[r2SCAN] Lu-substituted GaN in the layered hexagonal phase, kept flat, with Lu at 16.7% cation-site occupancy, stress-free, one quasi-random Ga40Lu8N48 cell (remark: not checked against measurements): lattice constant a = 3.407 Å, lattice constant c = 4.720 Å
[LAK on r2SCAN geometries] a-InGaZnO4, Ga atom (bonded to 4 O at 1.83 to 1.93 Å), defect-free, quenched sample 6 (remark: such values missed their lab check; a learned potential made the glass): quadrupole coupling C_Q of ⁷¹Ga = 17.5 MHz
[RPBE//rev-vdW-DF2] CH2CHCCH* dissociation to CHCHCCH* + H* at the (211) surface of iridium: activation barrier from the adsorbed reactant = 0.67 eV, energy of the transition state relative to the gas-phase reactant = -2.18 eV
[CCSD(T)//ωB97X-D3(BJ)] gas-phase dissociative ionization e⁻ + ScCl2(NHMe) → ScCl2⁺ + NHMe + 2 e⁻ (remark: not checked against measurements): thermochemical threshold energy at 0 K = 11.41 eV
[PBEsol on HSE06 geometries] silicon, Te–vacancy pair (Vac_Si–Te_Si), charge -1, spin 1/2, about Cs symmetry, nucleus: Si with 3 Si at 2.36 to 2.40 Å, with the most spin, mean of 2 alike (remark: the isotropic part lacks core polarization): isotropic ²⁹Si hyperfine coupling a = -264 MHz, axial ²⁹Si hyperfine coupling b (A∥ = a + 2b) = -17.0 MHz
[optB88-vdW//rev-vdW-DF2] adsorbed AlCl on Mo(110) (remark: the same calculation in rev-vdW-DF2 missed its lab check; some starts fell apart, so it may be short-lived): adsorption energy (negative if bound) = -2.66 eV, formation energy (against Al(s), HCl(g) and H2(g)) = -2.46 eV
[r2SCAN+rVV10] bilayer WSe2 on monolayer MoSe2 with the bottom-to-top stacking sequence AbA/CaC/AcA, sites lettered from the bottom, anions in capitals, strained to a common lattice (remark: not checked against measurements): valence band maximum relative to the vacuum above (at Γ) = -5.134 eV, share of the valence band maximum on layer 1 from the bottom = 17 %, share of the valence band maximum on layer 2 from the bottom = 60 %, share of the valence band maximum on layer 3 from the bottom = 23 %, conduction band minimum relative to the vacuum above (at K) = -3.924 eV, share of the conduction band minimum on layer 1 from the bottom = 100 %
[rev-vdW-DF2] further O atom added to Rh(111) with an existing O coverage of 11.9 atoms nm⁻², 1.01 nm² cell: shortest bond from adsorbate O to surface Rh = 1.99 Å
[PBE0-D3(BJ)/SMD//B3LYP-D4] aqueous-phase scission of the scandium–oxygen bond in Sc(OH)2(H2O)-OSc(OH)2(H2O) (a molecular model for Sc2O3) by the F⁻ ion, 3 further explicit waters, etchant at 1 mol/L, a path on which the metal first binds the new group (remark: this method missed its lab check; the change with temperature is unreliable; the metal has fewer neighbors than in many solids, so may react far more easily than its film; the metal may hold too few waters; ωB97M-V's barriers on metals are below measured ones; forms with a further bridge, which can be much lower, were left out): log10 of the Eyring rate per bond in s⁻¹ (80 °C, 1 mol/L of etchant) = 6.9
[rev-vdW-DF2] solid Ga(hfac)3, molecular crystal, space group P21/c, 4 formula units per primitive cell, hypothetical packing copied from the Cr analogue (remark: this method missed its lab check on differences between like compounds; this functional's sublimation energies depend on the pseudopotentials): static sublimation energy (no vibrations) = 123.7 kJ/mol, sublimation enthalpy at 298 K = 118.1 kJ/mol, energy to separate the crystal into unrelaxed molecules = 128.8 kJ/mol, energy change of a free molecule on relaxing from its shape in the crystal = -5.1 kJ/mol
[r2SCAN] rhombohedral Zr3Al4C6 (R-3m, No. 166), r2SCAN structure: product ρλ of resistivity and mean free path (constant mean free path, along a) = 26.5 ×10⁻¹⁶ Ω m², product ρλ of resistivity and mean free path (constant mean free path, along c) = 238 ×10⁻¹⁶ Ω m², product ρλ of resistivity and mean free path (constant mean free path, from the conductivity's mean over directions) = 37.7 ×10⁻¹⁶ Ω m²
[HSE06 on r2SCAN geometries] a-InGaZnO (In:Ga:Zn = 10:1:1), O atom (bonded to 3 In and 1 Ga; 2.61 Å from the defect) at an O vacancy (charge +2; the missing O was bonded to 3 In; nearest metals In at 1.9 Å, In at 2.2 Å, In at 2.6 Å, In at 3.5 Å and In at 3.7 Å) (remark: such values missed their lab check; a learned potential made the glass; the structure isn't a minimum in HSE06; includes a lasting rearrangement of the glass): quadrupole coupling C_Q of ¹⁷O = 2.77 MHz
[r2SCAN-D4//ωB97X-D3(BJ)] product complex (PC) for the abstraction MoF5(g) + CH3(g) → MoF4(g) + CH3F(g), triplet (remark: not checked against measurements): enthalpy at 298 K relative to the separated reactants = -77.4 kJ/mol
[LDA on r2SCAN geometries] hexagonal aluminum nitride (P63mc, No. 186), T2-type planar fault (I3) lying on (0001) (remark: not checked against measurements): fault energy = 199 mJ/m²
[B3LYP-D4/C-PCM] second intermediate in Ge–Si bond cleavage of Ge(OH)3-SiH3 (SiGe cluster model) by HF in water, 3 further explicit waters, etchant at 1 mol/L, associative path; at this point: with the bond broken and a new group on the center: Ge-Si distance (bond to the leaving group) = 3.876 Å, Ge-F distance (new bond) = 1.762 Å, angle between the new bond and the bond to the leaving group = 102 degrees
[rev-vdW-DF2//r2SCAN+rVV10] aminated monoclinic HfO2(001), with 3.8 bridging NH2 and 3.8 bridging OH per nm², etch step *Hf + *NH2 + HCl(g) → *Hf-Cl + NH3(g) (HCl turning NH2 into NH3), 1.06 nm² cell (remark: not checked against measurements; the surface is metastable, as it has a lower form): adsorption energy before reaction (negative if bound) = -0.30 eV, reaction energy (from the separated reactants to the separated products) = -0.22 eV, reaction energy (from the separated reactants to the separated products, at the best site found) = -0.54 eV, reaction energy (from the separated reactants to the adsorbed products, before desorption) = -1.28 eV
[optB88-vdW//rev-vdW-DF2] the reaction Co(tmeda)* → Co* + tmeda* on Co/Si-terminated CoSi(100), tmeda: tetramethylethylenediamine (remark: this method puts whole depositions too far uphill): reaction energy (each species adsorbed separately) = 0.31 eV
[r2SCAN+rVV10] dried a-SiO2 surface (strained, exposed Si, 1.4 free OH nm⁻²), band of the O-H stretch of OH bonded to Si (one mode per cell) at the reacting site before the step O-H* + SiMe3(NMe2) → O-SiMe3* + HNMe2, 1.5 nm² cell (remark: such values missed their lab check in r2SCAN+rVV10; one small patch, and a learned potential made the glass): harmonic wavenumber = 3845 cm-1, anharmonic wavenumber (Morse estimate) = 3660 cm-1, harmonic wavenumber with D in place of H = 2800 cm-1
[DD-PBE0] an O vacancy holding two H in amorphous In-Ga oxide (In:Ga = 2:1), mean over sites (remark: a learned potential made the glass; not checked against measurements; only 4 of 8 sites gave a value; in r2SCAN it would probably ionise first at some sites): lowest single-hop barrier (charge 0, from two H on metals to one H on metal and a hydroxyl) = 1.34 eV
[ωB97X-D3(BJ)] TS of the oxidative addition Ru(CO)3(g) + CH3OH(g) → RuH(CH3O)(CO)3(g), singlet path: O-H distance (breaking bond) = 1.41 Å, O-H Mayer bond order (breaking bond) = 0.33, Ru-O distance (forming bond) = 2.07 Å, Ru-O Mayer bond order (forming bond) = 0.44, Ru-H distance (forming bond) = 1.62 Å, Ru-H Mayer bond order (forming bond) = 0.63
[PBEsol + Landauer transport] Σ11 (113) symmetric tilt grain boundary about the [1-10] axis in fluorite CoSi2, with Ru substituting for Si, 1.07 solute atoms per nm² (remark: the same calculation in r2SCAN missed its lab check on pure metals' clean boundaries; may not be converged): specific resistance added to the clean boundary's = 0.020 fΩ m², specific resistance = 1.89 fΩ m², mean electron reflection probability = 60.5 %, Landauer conductance per area = 0.3199 ×10¹⁵ S/m²
[HSE06] C (Fd-3m), O on C's site next to interstitial C, in its lowest form at each charge: lowest principal value of the elastic dipole (positive if it expands the crystal) (charge 0) = 7.1 eV, middle principal value of the elastic dipole (positive if it expands the crystal) (charge 0) = 10.3 eV, highest principal value of the elastic dipole (positive if it expands the crystal) (charge 0) = 67.3 eV
[r2SCAN] amorphous In-Zn mixed oxide with a molar In-to-Zn ratio of 1:1, In atom (bonded to 6 O; 2.59 Å from the defect) at interstitial H (charge +1; as a hydroxyl; nearest metals In at 2.6 Å, Zn at 2.6 Å, In at 2.7 Å, In at 2.9 Å and In at 3.0 Å) (remark: such values missed their lab check, which had only other elements; a learned potential made the glass; includes a lasting rearrangement of the glass): quadrupole coupling C_Q of ¹¹⁵In = -201 MHz, field-gradient asymmetry η = 0.60
[PBE0-D3(BJ)] gas-phase reaction Ta(NtBu)I3 → Ta(NtBu)I2 + I: bond dissociation enthalpy at 298 K = 334.2 kJ/mol, reaction entropy at 298 K and 1 bar = 161 J/(mol K)
[HSE06] orthorhombic TiNiAs (Pnma, No. 62), r2SCAN structure, axes b < a < c: ballistic conductance per area (across the (001) plane) = 0.308 ×10¹⁵ S/m², ballistic conductance per area (across the (100) plane) = 0.374 ×10¹⁵ S/m², ballistic conductance per area (across the (010) plane) = 0.296 ×10¹⁵ S/m², ballistic conductance per area (across the (110) plane) = 0.315 ×10¹⁵ S/m², ballistic conductance per area (across the (101) plane) = 0.363 ×10¹⁵ S/m², ballistic conductance per area (across the (011) plane) = 0.294 ×10¹⁵ S/m²
[scalar-relativistic r2SCAN] isolated neutral Cr–Pd atom pair, lowest electronic state found, positive if the Pd end is positive: dipole moment (1.2 Å apart) = -0.13 D, dipole moment (1.3 Å apart) = -0.34 D, dipole moment (1.4 Å apart) = -0.72 D, dipole moment (1.5 Å apart) = -0.26 D, dipole moment (1.6 Å apart) = -0.62 D, dipole moment (1.8 Å apart) = -0.85 D
[transition-state theory on r2SCAN+rVV10] phosphosilicate glass with one P to eight Si (modelled as Si32P4O74), one NH3 molecule, at one cell's bottleneck, in a ring of 7 Si and 7 O atoms, centred 2.44 Å from the nearest atom of the undisturbed glass, closest contact H to O 2.03 Å (remark: not checked against measurements; the glass is a bond-switching model; may hold only below about 10^3 Pa; uncertain by an order of magnitude or more; a real film may be far more permeable): log10 of the permeability in mol/(m s Pa) (that cell's, dilute gas, 25 °C) = -19.1
[RPBE//rev-vdW-DF2] the reaction CH2NH* → CHNH* + H* on Si-terminated Mo5Si3(110) (remark: not checked against measurements): reaction energy (each species adsorbed separately) = 0.22 eV
[transition-state theory with Eckart tunneling on PW6B95-D3(BJ)//ωB97X-D3(BJ)] gas-phase reaction MoCl5 + Si(NH2)(OSiH3)3 → Mo(NH2)Cl4 + SiCl(OSiH3)3, second reactant: a molecular model of an amino group on oxide; surface modeled: silicon oxynitride (remark: not checked against measurements; overstated, as the saddle lies below the reactants): log10 of the rate constant in cm³ molecule⁻¹ s⁻¹ (100 °C, high-pressure limit) = -18.0, log10 of the rate constant in cm³ molecule⁻¹ s⁻¹ (200 °C, high-pressure limit) = -17.9, log10 of the rate constant in cm³ molecule⁻¹ s⁻¹ (300 °C, high-pressure limit) = -17.8, log10 of the rate constant in cm³ molecule⁻¹ s⁻¹ (400 °C, high-pressure limit) = -17.7
[PBEsol ΔSCF on r2SCAN+rVV10 geometries] amorphous Al2O3 with 7.2 OH per nm², surface O atom (bonded to H and 2 Al; donating an H bond to O; 2.5 Å below the adsorbate-free surface's top heavy atom) beside intact adsorbed GeCl4, coverage 0.90 per nm² (remark: its lab check passed, but had no case like this; one small patch, and a learned potential made the glass; the surface is metastable, as it has a lower form; a bond of the surface opens): core-level O 1s binding energy (from the vacuum level of the adsorbate-free surface, calibrated to one measured line) = 537.54 eV, core-level O 1s binding-energy shift (relative to the substrate's own line) = 1.50 eV
[r2SCAN with spin–orbit coupling + Boltzmann transport] CoSn-type NiIn (remark: the same calculation in r2SCAN missed its lab check): phonon-limited resistivity at 295 K (along a) = 25.5 μΩ cm, phonon-limited resistivity at 295 K (along c) = 3.55 μΩ cm, phonon-limited resistivity at 295 K (averaged over directions) = 8.33 μΩ cm
[LAK on r2SCAN geometries] amorphous In-Ga-Zn oxide (In:Ga:Zn = 2:1:3), Zn atom (neighbours O at 1.92, 1.95, 2.01 and 2.10 Å; H at 1.74 Å; nearest metal Zn at 2.64 Å; 1.74 Å from the defect) at interstitial H (charge 0; as H on metal; nearest metals Zn at 1.6 Å, Zn at 1.7 Å, Zn at 1.9 Å, Zn at 3.2 Å and Zn at 3.2 Å) (remark: a learned potential made the glass; the structure isn't a minimum in HSE06; this form is never the stable one in HSE06): net s spin on the atom (in its PAW sphere) = -0.010 electrons, net p spin on the atom (in its PAW sphere) = -0.010 electrons, net d spin on the atom (in its PAW sphere) = 0.077 electrons